r2SCAN on r2SCAN+rVV10 geometries gives a Cl atom (bonded to Al, and to Hf of the surface) of intact adsorbed AlMe2Cl on bare, unpassivated (001) surface of the monoclinic polymorph of HfO₂ (adsorbed at an areal density of 0.95/nm²) (remark: the surface is metastable, as it has a lower form; a bond of the surface opens) an atoms-in-molecules (AIM) charge on Cl in the ground state of -0.75 e, a final-state partial charge on Cl from Bader analysis, including the charge of the core hole of 0.00 e and an increase in the adsorbate's Bader electron population with the core hole (an overestimate of the charge transfer) of 0.19.
HSE06 ΔSCF on r2SCAN geometries predicts that an O atom (neighbours Ga at 1.82 Å (which has 4 O), Ga at 1.88 Å (5 O), In at 2.10 Å (5 O); 3.81 Å from the defect) at an O vacancy holding one H (charge -1; as H on metal; the missing O was bonded to 2 In, 1 Ga and 1 Zn; nearest metals Zn at 1.8 Å, Ga at 2.0 Å, In at 2.2 Å, In at 2.6 Å and In at 3.3 Å) in amorphous In-Ga-Zn oxide (In:Ga:Zn = 3:2:1) (remark: not checked against measurements; a learned potential made the glass; it may ionize in a larger cell; metals trap two of the electrons, and in HSE06 such forms are almost never as stable as charge +1; includes a lasting rearrangement of the glass; without the cell's charged background, about 0.2 eV higher per unit of positive charge) has an O 1s binding energy relative to the average for oxygen in the defect-free film of 0.24 eV.
PBEsol gives the band of the C-C stretch of CH2 bonded to C and Si (mixed with the C-C stretch of CH3 bonded to C; rock of CH3 bonded to C; the lower in wavenumber of 2 such; one mode per cell) at the reacting site after the step Si-H* + Si(nPr)Cl3 → Si-Si(nPr)Cl2* + HCl on H-saturated Si(100)-2×1 (two H per dimer, one on each Si) (slab model with a cell area of 1.2 nm²) (remark: the product may have lower forms) a harmonic normal-mode frequency of 889 cm-1.
PBE0-D3(BJ)//ωB97X-D3(BJ) gives the gas-phase reaction SiH₃N(CH₃)₂ + H₂O₂ → SiH₂(N(CH₃)₂)(OOH) + H₂ a molar reaction enthalpy ΔrH at T = 298 K of -89.2 kJ/mol.
r2SCAN predicts that C substituting for Ga at the As-core vacancy-type Frank partial dislocation in GaAs (F4̄3m, cubic) (Burgers vector b = 1/3⟨111⟩, dislocation line ∥ ⟨110⟩, stacking fault plane (111), most stable core found, defect spacing along the line 16.0 Å) (remark: this method missed its lab check in Si; the clean core has a lower form, which was corrected for) has a binding energy to the dislocation (positive = attractive) for a mid-gap Fermi level, charge state 0 at the core and +1 in the bulk of 1.26 eV, an Eb to the dislocation (q = +1, Eb > 0 attractive) of 1.03 eV, an Eb to the dislocation (q = 0, Eb > 0 attractive) of 1.63 eV and an Eb to the dislocation (q = -1, Eb > 0 attractive) of 1.85 eV.
HSE06 gives the (Hf_Si + Hf_Si) complex in α-quartz SiO₂ (P3₂21, trigonal) (charge +1, spin 1/2, about C1 symmetry, nucleus: O with 1 Si at 1.62 Å and 1 Hf at 1.93 Å, 2.47 Å from the atom with the most spin) a principal component of A(¹⁷O) with the smallest absolute value of -7.63 MHz, a ¹⁷O HFC principal value Aii (second largest in magnitude) of -8.13 MHz, a ¹⁷O principal hyperfine coupling constant (largest in magnitude) of -45.8 MHz and a core correction A1c to the ¹⁷O Fermi-contact hyperfine coupling of 10.3 MHz.
HSE06 predicts that interstitial oxygen in amorphous indium zinc oxide (In:Zn = 5:1) (mean over 3 sites with 4 In around the defect's anion, Fermi level at the conduction band minimum, against ½O2) (remark: a learned potential made the glass; not checked against measurements, and a related check on crystals missed) has a formation energy of the defect in the -2 charge state of -0.11 eV.
rev-vdW-DF2 gives an ordered monolayer of the thiol C6H6S (R-SH → RS* + ½ H2, R = phenyl) on bare Pd(111) (4.36 molecules per nm², 2 per cell) (remark: r2SCAN+rVV10's magnetism here may be an artefact) an average number of bonds anchoring the adsorbate to the surface of 3 per molecule and an average S(molecule)–Pd(surface) bond distance of 2.33 Å.
HSE06 (relaxed in HSE06) + transition-state theory with r2SCAN prefactors gives an O vacancy in amorphous In-Ga-Zn oxide (In:Ga:Zn = 2:1:1) (171-atom sample no. 1) (remark: a learned potential made the glass; not checked against measurements; corrected for the glass's own relaxation) a log10 D0 (cm²/s), q = +2, 100–400 °C of -0.6.
ωB97M-V/SMD//B3LYP-D4 gives the second transition state in the aqueous cleavage of the B-N bond of B(NH2)2-NHB(NH2)2 (a cluster model of boron nitride) by water (helped by H3PO4) (3 further explicit waters, etchant at 1 mol/L, associative path; at this point: H transfer) a Wiberg bond order (WBO) of the boron–nitrogen bond to the leaving group of 0.84, an IAO charge on the central B atom of 0.77 e and an IAO partial charge of the leaving nitrogen atom of -0.82 e.
r2SCAN with semicore states predicts that an O atom (bonded to 2 In, 1 Ga and 1 Zn at 1.96 to 2.25 Å) in amorphous In-Ga-Zn-O (In:Ga:Zn = 2:1:3) (non-defective cell, melt-quench realization 3) (remark: such values missed their lab check; a learned potential made the glass) has a ¹⁷O C_Q of 1.65 MHz.
r2SCAN+rVV10 gives the reaction Ge-Se + HBr → Ge-Br + H-Se of one molecule with one Ge-Se bond in vitreous GeSe₂ (one site chosen for a low-lying TS, d(Ge–Se) = 2.39 Å, ∠Ge–Se–Ge = 103°, 4 Se on the attacked Ge, 2 Ge on the leaving Se) (remark: a learned potential made the glass; the highest of 3 saddles; a higher saddle may lie on the way) a theoretical transition-state band gap at Γ of 1.23 eV.
ωB97X-D3(BJ) predicts that the transition state of the gas-phase ligand exchange Ni(dmap)2 + SiH(CH3)3 → NiH(dmap) + Si(CH3)3(OCH(CH2N(CH3)2)(CH3)) (singlet path; dmap: 1-dimethylamino-2-propoxide) has a d(Ni–O) of the breaking bond of 1.87 Å, a Mayer bond order (MBO) of the Ni–O bond being broken of 0.63, a d(Si–H) of the breaking bond of 1.69 Å, a Mayer bond order (MBO) of the Si–H bond being broken of 0.43, a r(Ni–H) for the bond being formed of 1.51 Å and a forming-bond Ni-H Mayer BO of 0.51.
ωB97M-V/SMD//B3LYP-D4 gives HF-mediated Si–N bond cleavage in the SiF₃-NHSiH₃ cluster model of SiN_x in water (explicit solvation by 4 further H2O, 1 mol dm⁻³ etchant, by an associative mechanism) (remark: this method missed its lab check) a G_rel of the reactant complex (RC) at 25 °C, with the infinitely separated reactants set to zero of 29.2 kJ/mol, a Gibbs free energy difference ΔG at 25 °C of transition state 1 (Si-F formation accompanied by H transfer) with respect to the sum of the isolated reactants of 29.2 kJ/mol, a ΔG(INT1, adduct) at 25 °C relative to separated reactants of -6.5 kJ/mol, a Gibbs energy ΔG of transition state 2 (transfer of hydrogen) relative to the infinitely separated reactants at 25 °C of -1.4 kJ/mol, a G_rel of intermediate 2 (adduct, 25 °C, reference: reactants at infinite separation) of -20.3 kJ/mol and a G(TS3, Si-O forming) − G(separated reactants) at 25 °C of -10.6 kJ/mol.
HISS predicts that missing O atom with 2 H atoms added, near the boundary of amorphous Al₂O₃ on amorphous SiO₂ (5.2 Å into the a-Al₂O₃ from interface 1) (remark: one site in one model; a nearby site is lower; a lower state of another sort isn't counted; includes a wider rearrangement of the stack; a lower structure may be missing; not checked against measurements) has an E_bind(2 H) referenced to free atoms, positive for binding, q = +2 for both initial and final states of 5.97 eV and a binding energy of 2 H relative to free atoms (positive = bound), with the Fermi level at midgap of amorphous Al₂O₃ of 5.97 eV.
harmonic transition-state theory on r2SCAN+rVV10//rev-vdW-DF2 gives the reaction Al(CH3)2* + MoO2I2* → Al(CH3)2I* + MoO2I* on Mo(111) (remark: the same calculation in rev-vdW-DF2 missed its lab check on barriers; a pose with a barely broken bond is lower; the barrier may be far too high, as the path may not begin at the reactant's lowest pose; the path's real top is probably higher; only an estimate, as no saddle converged) a log10(k_rev/s⁻¹) at 300 °C, per site at unit coverages of 1.0.
optB88-vdW//rev-vdW-DF2 predicts that Al–acac bond scission in Al(acac)(CH₃)₂* yielding Al(CH₃)₂* + acac* on Pt(111) (acac: acetylacetonate) (remark: the same calculation in rev-vdW-DF2 missed its lab check; a bond is so stretched that an adsorbate may be little more than its pieces; a reactant or product has no intact minimum; further bonds break past the saddle) has a barrier height from the adsorbed reactant to the transition state of 0.68 eV.
HSE06-D3(BJ)//r2SCAN+rVV10 gives the reaction O-ZnEt* + H2O → O-Zn(OH)* + C2H6 (co-reactant's ligand exchange; following O-H* + ZnEt2 → O-ZnEt* + C2H6; the grafted Zn is bonded to one O and two OH of the surface) on hydroxylated α-Al2O3(0001), with 15.3 bridging OH per nm² (1.37 nm² cell) (remark: the reference surface relaxed to a lower form) a theoretical E_gap (thin slab, incl. surface states, before reaction) of 5.41 eV, a slab HOMO energy vs. vacuum before reaction of -6.32 eV, an E_LUMO − E_vac of the slab before reaction of -0.91 eV, a theoretical thin-slab band gap with surface states for the activated complex of 5.15 eV, a theoretical HOMO–LUMO gap of the thin slab after reaction (including surface states, any gaseous by-product removed) of 5.86 eV and an E_HOMO (slab, vs. vacuum, after reaction, any gas product removed) of -6.96 eV.
r2SCAN+rVV10 predicts that the reaction Ta-N-H* + Si2Cl6 → Ta-N-Si(SiCl3)Cl2* + HCl (next cycle's ligand exchange; following N-H* + TaCl5 → N-TaCl4* + HCl and then N-TaCl4* + NH3 → N-TaCl3(NH2)* + HCl and then N-TaCl3(NH2)* + NH3 → N-TaCl2(NH2)2* + HCl and then N-TaCl2(NH2)2* + NH3 → N-TaCl(NH2)3* + HCl and then N-TaCl(NH2)3* + NH3 → N-Ta(NH2)4* + HCl; the grafted Ta is bonded to one NH of the surface; SiCl3 = trichlorosilyl) on β-Si₃N₄(0001) surface with 6.0 NH₂/nm² and 6.0 NH/nm² (computational cell spanning 1.50 nm^2) (remark: not checked against measurements) has an adsorption energy E_ads of the reactant (negative = exothermic) of -1.58 eV.
ωB97X-D3(BJ) predicts that the first-order saddle point on the gas-phase ligand-exchange pathway from SiF₄ + AlI₃ to SiF₃I + AlFI₂ (on the singlet potential energy surface) has a r(Al–F) for the bond being formed of 1.84 Å and a forming-bond Al-F Mayer BO of 0.55.
DD-RSH-CAM gives Mo_Ti in rhombohedral BaTiO₃ an emission FWHM at 300 K for hole capture in charge state +1 of 0.76 eV.
r2SCAN+rVV10//rev-vdW-DF2 gives the reaction Ir(hfac)(CO)2* → Ir(CO)2* + hfac* on Ir(111) precovered with 7.4 Si per nm² (1.61 nm² cell, hfac: hexafluoroacetylacetonate) (remark: the same calculation in rev-vdW-DF2 missed its lab check on clean surfaces' barriers; only an estimate, as no saddle converged; the clean surface's value is doubtful) a transition-state destabilization relative to the clean surface, both energies referenced to the gas (positive = less stable) of -0.20 eV.
G0W0@ωB97X-D3(BJ)//ωB97X-D3(BJ) gives gaseous HfCl3(OPh) (name: trichloro(phenoxo)hafnium) (remark: not checked against measurements) a BE of occupied level 7 (levels counted from the highest, degeneracies grouped) of 12.6 eV, a BE of occupied level 8 (levels counted from the highest, degeneracies grouped) of 12.7 eV, a BE of occupied level 9 (levels counted from the highest, degeneracies grouped) of 13.1 eV, a BE of occupied level 10 (levels counted from the highest, degeneracies grouped) of 13.2 eV, a BE of occupied level 11 (levels counted from the highest, degeneracies grouped) of 13.4 eV and a BE of occupied level 12 (levels counted from the highest, degeneracies grouped) of 13.8 eV.
PBEsol on rescaled r2SCAN geometries gives a free-standing [21̄1̄0] NW (diameter 1.16 nm) of Cu₂Al₃ (P3̄m1, trigonal) (30-atom Al₁₈Cu₁₂ repeat unit, axial transport at 300 K) (remark: not checked against measurements; functionals differ widely on its moments) a ballistic Landauer conductance of 7.64 G₀, a Sharvin conductance per unit cross section GSh/A of 0.557 ×10¹⁵ S/m², an area-normalized ballistic conductance relative to bulk of 0.961 and a conductivity ratio σ/σ_bulk assuming equal, constant relaxation times of 0.604.